Calculated properties

H₃PO₄-aided breaking of the Si-Si bond by H2O under aqueous conditions in silicon modeled as the cluster SiH₂(OH)-SiH₃, explicit solvation by 3 extra waters, 1 molar etchant, direct channel, not via an adduct | r²SCAN-D4/SMD//B3LYP-D4 (remark: this method missed its lab check) | Gibbs free energy barrier at 25 °C (largest rise from the reactants or any preceding minimum) 110.7 kJ/mol | common logarithm of the transition-state theory (TST) rate per bond per second in 1 molar etchant at 25 °C -6.6